Simulation summary

SCAN run on KAu2As (I-42d) finished: mh* (harmonic average over directions) = 0.285 mₑ
PBEsol run on ZnHgAs2P2 (P222_1), periodic 2/2 multilayer finished: volume per atom = 21 Å^3/atom
PBEsol run on Sc2Hf4AsP (C2/m), 2 + 2 superlattice finished: E_form = -0.7 eV atom⁻¹
r2SCAN run on Pb2SeS (P-3m1), periodic 3/3 multilayer finished: VRH shear modulus G = 30.69 GPa, VRH Young's modulus = 77.55 GPa, ν (Hill average) = 0.263, vL (polycrystal) = 3.504 km/s, isotropic aggregate VS = 1.987 km/s, θD from the mean sound velocity = 216.5 K